Computed values

TiMoN2 [#164] (+2% [1-100] uniaxial strain) was studied in DFT-PBE, where its lattice constant a equals 2.904 Å, its lattice constant c equals 5.553 Å, its density equals 7.126 g/cm³, its mean distance to the nearest neighbour equals 2.150 Å, its shortest distance from N to its first shell of neighbours equals 2.135 Å and its longest distance from N to its first shell of neighbours equals 2.202 Å. cubic SrTiO3 [Pm-3m] (+1.5% uniaxial strain along [111]) was studied in DFT-HSE06, where its calculated smallest direct gap equals 3.699 eV. In experiments on unstrained SrTiO3 (cubic perovskite, Pm-3m), the smallest direct gap is 3.75 eV (Γ-Γ). Fe7Co6Ni [P2/m] (-1% biaxial strain in the (001) plane) was studied in MEAM (force field), where its energy relative to the unstrained cell equals 1.497 meV/atom and its mean in-plane stress, positive in tension equals -1.993 GPa. Within PBE+D3(BJ), CdHg2Zn2S5 [#44] is found to have a hole mass (harmonic mean over directions) of 0.233 m_e.